Calculated properties

HfIr2VO8 (C222) by PBEsol => ΔHf -1.77 eV/atom